Simulation summary

According to DFT (PBEsol), Hf substituting for Ba in BaLaSi2 in P21/m (1 in 8) has an average DOS within approximately ±0.4 eV of the Fermi level of 0.673 states/eV per atom.
According to hybrid DFT (HSE06), a slab cut parallel to the (001) plane of HfIn2O5 (about 11 Å thick (on the ordered crystal's own axes), with Ga for the outermost In) has a theoretical direct gap Eg,dir of 3.832 eV.